harmonic transition-state theory on optB88-vdW//rev-vdW-DF2 gives the fragmentation of surface-bound SiH into adsorbed H and Si atoms on the Ni-terminated (100) facet of δ-Ni2Si (Miller indices for b < a < c) (remark: the same calculation in rev-vdW-DF2 missed its lab check on barriers) a log10 of the forward rate constant in s⁻¹ (200 °C) of 10.7, a log10 of the forward rate constant in s⁻¹ (300 °C) of 11.1 and a log10 of the forward rate constant in s⁻¹ (400 °C) of 11.5.
rev-vdW-DF2 on r2SCAN+rVV10 geometries gives one He atom in carbon-doped oxide (SiCOH) with two CH3 for every three Si (amorphous Si27C18O45H54 model) (most stable location in one simulation box, center-to-nearest-atom distance in undisturbed glass: 2.83 Å, shortest contact: He···H 2.83 Å) (remark: not checked against measurements; the glass is a bond-switching model) a solution energy (from the free gas, negative if bound) of -0.06 eV.
r2SCAN+rVV10 predicts that a shorted capacitor of polar (Pca21) Hf0.5Zr0.5O2 (111) between Rh(111) electrodes (6 cation planes thick, ordered alloy, fcc Rh strained to fit the film, abrupt single-domain model, polarization counted from cubic fluorite, polarized from bottom to top, with one O vacancy in the outermost layer at the top interface, one per 45 Å², neutral cell, planes counted from the interface that the polarization points away from) (remark: not checked against measurements) has a density of states at the Fermi level in cation plane 1 of 0.051 per eV per cation, a density of states at the Fermi level in cation plane 2 of 0.0030 per eV per cation, a density of states at the Fermi level in cation plane 3 of 0.00015 per eV per cation, a density of states at the Fermi level in cation plane 4 of 0.00022 per eV per cation, a density of states at the Fermi level in cation plane 5 of 0.0053 per eV per cation and a density of states at the Fermi level in cation plane 6 of 0.092 per eV per cation.
ωB97M-V//ωB97X-D3(BJ) gives gaseous SiMe3(nPr) (name: trimethyl(propyl)silane) a C 2p share of the orbital emptied by vertical ionization of 71 %, a Si 3p share of the orbital emptied by vertical ionization of 14 %, a H 1s share of the orbital emptied by vertical ionization of 11 % and a root-mean-square radius of the orbital emptied by vertical ionization of 2.0 Å.
HSE06-D3(BJ)//r2SCAN+rVV10 gives the reaction ZnCl2(PMe3)* + PMe3(g) → ZnCl2(PMe3)2* at a top Zn atom (originally bonded to 3 O) on unmodified (10-10) surface of B4-type (wurtzite) ZnO (1.34 nm^2 surface supercell) (remark: not checked against measurements; a state may be metastable) a reaction energy of the ligand's uptake of -1.37 eV.
optB88-vdW//rev-vdW-DF2 predicts that the reaction CH3C(O)NCH2* + O* → CH3C(O)NCH* + OH* on the Ir(111) surface (remark: the same calculation in rev-vdW-DF2 missed its lab check) has an activation barrier from the separately adsorbed reactants of 1.43 eV.
DFT-r2SCAN gives an O vacancy near the interface of SiO2 on the ±c polar faces of 4H-SiC (1.7 Å into the amorphous SiO2 from interface 2, the C face, (000-1), of 4H-SiC against SiO2, at a site bonded to 2 Si, Fermi level at the VBM of 4H-SiC, against O2 molecules) (remark: one site in one model; not checked against measurements) a formation energy (charge +2) of 5.30 eV, a formation energy (charge +1) of 5.65 eV, a formation energy (charge 0) of 6.01 eV, a formation energy (charge -1) of 7.97 eV and a formation energy (charge -2) of 10.99 eV.
r2SCAN-D4//ωB97X-D3(BJ) predicts that an intermediate complex in the ligand exchange MoOF4 + Al(CH3)2Cl → MoOClF3 + Al(CH3)2F in the gas phase (in the singlet state, with the new bonds and those yet to be cleaved) (remark: not checked against measurements) has an enthalpy at 298 K relative to the separated reactants of -100.1 kJ/mol.
RPBE on r2SCAN geometries predicts that Ru on Pt's site at the intrinsic stacking fault on (111) in Pt [Fm-3m] (remark: not checked against measurements; this method finds another magnetic state) has a segregation energy (on the site nearest the fault plane, negative if bound) of 0.017 eV and a segregation energy (on the lowest site near the fault, negative if bound) of -0.027 eV.
one-shot HSE06 on r2SCAN+rVV10 orbitals and geometries gives a free-standing (111) film of 5 cation layers cut from monoclinic (P21/c) ZrO2 (with 4 × (O added as a peroxide) on each face per 49 Å² cell) (remark: this method missed its lab check; the k-mesh can miss a band edge) an ionisation energy (from the bulk band edge, mean of both faces) of 9.13 eV.
r2SCAN+rVV10 predicts that pseudomorphic Cu on Ni(100) (remark: this method missed its lab check on wetting) has an energy per atom to add monolayer 1 from the unstrained bulk metal (negative if it wets) of -0.24 eV, an energy per atom to add monolayer 2 from the unstrained bulk metal of 0.01 eV, an energy per atom to add monolayer 3 from the unstrained bulk metal of 0.00 eV, a change in surface energy from the first monolayer, against the bulk metal of -0.63 J/m², a binding energy per atom of the first monolayer against free atoms (positive if bound) of 4.37 eV and an energy per atom to bury the first monolayer under the substrate's top layer of 0.39 eV.
RPBE gives a single Cu adatom on a pseudomorphic Ni monolayer on Cu(111) (remark: not checked against measurements; the added element's arrangement is assumed) a hopping diffusion barrier in the easiest direction of 0.055 eV.
B3LYP-D4/C-PCM gives OH⁻-induced splitting of Si(OH)2F-OSiH3 (SiO2 model cluster) at its Si–O bond under aqueous conditions (1 M etchant, 2 more waters treated explicitly, associative channel) (remark: this method missed its lab check) a Gibbs energy rise at 25 °C (between the two points that set ωB97M-V's barrier) of 67.0 kJ/mol.
transition-state theory on r2SCAN+rVV10 gives MoO2Br2 adsorbed on a full inhibitor layer of aniline (bound by aniline → C6H6N* + ½ H2; 2.6 per nm²), less one molecule per cell, on bare Mo(110) (1.54 nm² cell, gas at 10 Pa) (remark: not checked against measurements; with estimated vibrations) a log10 of the equilibrium fractional coverage by the intact molecule, ignoring reactions (400 °C) of 0.0.
rev-vdW-DF2//r2SCAN+rVV10 predicts that the reaction Mo(NMe2)3* + H2 → MoH(NMe2)2* + HNMe2 on a-SiO2 with chemisorbed Mo(NMe2)3 (OH: 4.1 nm⁻², bound through O, formed from Mo(NMe2)4 + O-H* with HNMe2 released) (simulation cell cross-section 1.45 nm²) (remark: not checked against measurements; a structure isn't fully relaxed; one patch of a glass that a learned potential made; the slab has a lower form) has a transition-state energy (relative to the separated reactants) of 0.93 eV, a reaction energy (from the separated reactants to the separated products) of 0.89 eV and a desorption energy of the gaseous product of 0.66 eV.
r2SCAN with half a core hole gives an O atom (neighbours Zn at 1.92 Å (which has 4 O), Zn at 1.97 Å (4 O), Zn at 2.06 Å (5 O), In at 2.14 Å (5 O)) in amorphous multicomponent oxide with In, Ga and Zn cations in a mole ratio of 3:1:2 (melt-quench model no. 3, without defects, 1 eV smearing, energy calibration from the experimental ZnO peak position) (remark: not checked against measurements; a learned potential made the glass) a peak cross-section of the O K-edge absorption (1st of 3 peaks) of 1.05 Mb, a peak cross-section of the O K-edge absorption (2nd of 3 peaks) of 0.99 Mb and a peak cross-section of the O K-edge absorption (3rd of 3 peaks) of 0.68 Mb.
r2SCAN ΔSCF predicts that a hydroxyl's O at interstitial H (charge +1) in Ga2O3 with an amorphous structure (remark: a learned potential made the glass; some sites include a lasting rearrangement of the glass) has a scatter (1σ) of the core-level O 1s binding-energy shift (over 16 sites) of 0.36 eV.
LAK on r2SCAN geometries predicts that a Zn atom (bonded to 3 O; 3.69 Å from the defect) at interstitial H (charge -1; as a hydroxyl; nearest metals Ga at 2.3 Å, Zn at 2.4 Å, In at 2.6 Å, Zn at 2.9 Å and In at 3.0 Å) in low-density a-InGaZnO4 (ρ = 4.75 g/cm³) (remark: such values missed their lab check; a learned potential made the glass; metals trap two of the electrons, and in HSE06 such forms are almost never as stable as charge +1) has a quadrupole coupling C_Q of ⁶⁷Zn of 49.5 MHz.
LAK on r2SCAN geometries gives an O atom (bonded to 3 Ga; 2.87 Å from the defect) at an O vacancy holding one H (charge +1; as H on metal; the missing O was bonded to 2 In and 1 Ga; nearest metals Ga at 1.7 Å, In at 2.1 Å, In at 2.8 Å, Ga at 3.1 Å and Ga at 3.2 Å) in indium gallium oxide (amorphous, 1 In per 1 Ga) (remark: such values missed their lab check; a learned potential made the glass) a quadrupole coupling C_Q of ¹⁷O of 4.96 MHz.
transition-state theory on r2SCAN+rVV10 gives the reaction C4H10O3P* + H2O → BuPO3H2 + OH* at a full inhibitor layer of butylphosphonic acid (bound by BuPO3H2 + OH* → PC4H10O3* + H2O; 3.3 per nm²) on a-HfO2 with a surface OH coverage of 6.7 per nm² (10 Pa gas pressure, 1.19 nm² cell) (remark: this method missed its lab check on layers' densities and losses; includes a rearrangement of the surface; one patch of a glass that a learned potential made; the saddle may be that of another motion) a Arrhenius activation energy of the reaction from the adsorbed state (250 °C) of 0.90 eV, a log10 of the prefactor of the reaction from the adsorbed state in s⁻¹ (250 °C) of 14.0 and a log10 of the rate constant of the reaction from the adsorbed state in s⁻¹ (250 °C) of 5.3.
RPBE predicts that Cu impurity at the (11-21) symmetric tilt boundary with [1-100] tilt axis in hexagonal close-packed Ru (1 solute atom per 0.84 nm²) (remark: the same calculation in r2SCAN missed its lab check) has a segregation energy from a substitutional site in bulk Ru (negative if bound) (most stable site) of -0.50 eV.
HSE06 (partly with r2SCAN force constants) + T-matrix and Boltzmann transport predicts that a H dopant on a P site (HP) in ZB InP (H relaxes away from the ideal site, net defect charge +2, phonon scattering by carriers not included) (remark: the same calculation in r2SCAN missed its lab check on dopants that give free carriers; the defect's scattering is probably a little low) has a lattice thermal conductivity at 300 K (1e17 defects/cm³) of 69.8 W/(m K), a lattice thermal conductivity at 300 K (1e18 defects/cm³) of 59.0 W/(m K), a lattice thermal conductivity at 300 K (1e19 defects/cm³) of 35.9 W/(m K), a lattice thermal conductivity at 300 K (1e20 defects/cm³) of 16.5 W/(m K) and a lattice thermal conductivity at 300 K (1e21 defects/cm³) of 6.21 W/(m K).
DD-r2SCAN predicts that Ag on Ge's site in rutile GeO2 [P42/mnm] (in its lowest form at each charge) (remark: the supercell may bias an open shell's anisotropy; not checked against measurements) has a lowest principal value of the elastic dipole (positive if it expands the crystal) (charge 0) of 9.3 eV, a middle principal value of the elastic dipole (positive if it expands the crystal) (charge 0) of 13.5 eV and a highest principal value of the elastic dipole (positive if it expands the crystal) (charge 0) of 16.9 eV.
CCSD(T)//ωB97X-D3(BJ) predicts that gas-phase negative ion formation via e⁻ + VOF2 → VOF⁻ + F (remark: not checked against measurements; some of this molecule's thresholds have a large triples correction) has a thermochemical threshold energy at 0 K of 4.22 eV.